First-principles data

Calculations on Mo on Al's site near the interface of amorphous Al2O3 on amorphous InGaZnO4 (0.6 Å into the amorphous Al2O3 from interface 2, at a site bonded to 4 O) with TASK (remark: one site in one model; shallow levels aren't counted; includes a wider rearrangement of the stack) yield a stable charge with the Fermi level at the VBM of amorphous InGaZnO4 of 3 e and a stable charge with the Fermi level at the CBM of amorphous InGaZnO4 of 1 e. Calculations on a-SiO2/a-InGaZnO4 interface with a nearby oxygen vacancy (at a depth of 0.1 Å in amorphous SiO2 from interface 2) with HISS (remark: one site in one model; shallow levels aren't counted; a nearby site is lower; a lower state of another sort isn't counted) yield a stable charge with the Fermi level at the VBM of amorphous InGaZnO4 of 2 e and a stable charge with the Fermi level at the CBM of amorphous InGaZnO4 of 0.00 e. Calculations on interstitial O near the interface of amorphous HfO2 on amorphous InGaZnO4 (5.9 Å into the amorphous InGaZnO4 from interface 2, bonded to 1 In + 1 O + 1 Zn at charge 0, bonded to 1 Ga + 1 In + 1 Zn at charge -2) with TASK (remark: one site in one model; shallow levels aren't counted; its depth differs with its charge) yield a stable charge with the Fermi level at the VBM of amorphous InGaZnO4 of 0.00 e and a stable charge with the Fermi level at the CBM of amorphous InGaZnO4 of -2 e.